Simulation summary

Formula & Symmetry & System & Functional & Singlet–triplet energy gap ΔE$_{ST}$ [meV] \\
\hline
orthorhombic Br1 Te1 Y1 & Pmmn & gap: HSE06 & the Bethe-Salpeter equation (on r2SCAN's bands) & 25.3 \\